We ran optB88-vdW//rev-vdW-DF2 on F-precovered Rh(111) (11.9 × 10¹⁴ F cm⁻²): H₂* → 2 H* (surface cell area 1.01 nm²) (remark: not checked against measurements) and found that its reaction energy relative to isolated adsorbed species, without coadsorbate interactions is 0.75 eV.
When the reaction MoO(acac)2(OH)* → MoO(acac)2* + OH* on Mo(111) (acac: acetylacetonate) is calculated with RPBE//rev-vdW-DF2 (remark: this method puts whole depositions too far uphill; close to its periodic image, so may depend on the cell's size), the reaction energy relative to isolated adsorbed species, without coadsorbate interactions is -0.26 eV.
We ran r2SCAN+rVV10 on the etch step (*Si)2SnF2 → the surface without it + SnF2(g) (SnF2 leaving; once the site has reacted with 1 F2; Sn in place of the reacting Si atom) on fluorine-passivated Si(100)-2×1 surface with one fluorine atom on each dimer atom (1.18 nm² surface cell) (remark: this method missed its lab check on desorption) and found that its net energy change of the reaction ending in isolated products is 2.16 eV.
We ran optB88-vdW//rev-vdW-DF2 on the reaction CH2C* → CHC* + H* on Al-terminated D023-ZrAl3(110) (remark: not checked against measurements) and found that its reaction energy relative to isolated adsorbed species, without coadsorbate interactions is 0.56 eV.
We ran rev-vdW-DF2 on the reaction Ir(cod)(Cp)* + O* → Ir(Cp)* + cyclo[CH(O)CH2CH2CHCHCH2CH2CH]* on Ir(211) (cod: 1,5-cyclooctadiene) (remark: this method puts whole depositions too far uphill; an adsorbate's ring lies on the surface, and has nearly left its metal) and found that its reaction energy relative to isolated adsorbed species, without coadsorbate interactions is -0.81 eV.
We ran rev-vdW-DF2 on AlCl₂* + NiCl₂* -> AlCl₃* + NiCl* on Al-terminated Ni₂Al₃ (101̄1) (remark: this method puts whole depositions too far uphill) and found that its reaction energy relative to isolated adsorbed species, without coadsorbate interactions is -0.35 eV.